Calculated properties

Q: What does HSE06-D3//r²SCAN+rVV10 give for GaMe3 adsorbed on α-cristobalite SiO2(101) with 4.9 single silanols per nm² (undissociated, 0.61 molecules/nm²) (remark: the same calculation in r2SCAN+rVV10 missed its lab check)?
A: The E_ad (negative values indicate attraction to the surface) is -0.83 eV.